DFT results

Nb4NiAs in P4/mcc, Zr substituting for Nb, 1 in 16; HSE06; substitution energy -0.27 eV
YHOS(010) surface in P2₁/m, No. 11, 9.7 Å film; r2SCAN+D3(BJ)-ATM; electron affinity 1.90 eV
AgIn4 in I4/m, (001) surface, 9.8 Å film; PBEsol (remark: doubtful: the cells may differ in a second way, such as a distortion that only some of them made, so their differences needn't come from the stated change); work function 3.97 eV
Al₆NAsSb₄ in C2, No. 5, tellurium dopant on an antimony site (site 1 of 4), 6.25% Te; HSE06; calculated widest gap near the Fermi level 0.294 eV; calculated gap between filled and empty levels 0.000 eV